Calculated properties

* LaNi2B2 (space group I4/mmm, tetragonal): r2SCAN bulk modulus B 124 GPa
* SrPbLa8Si6O26 (space group P3, trigonal): r2SCAN bulk modulus B 124 GPa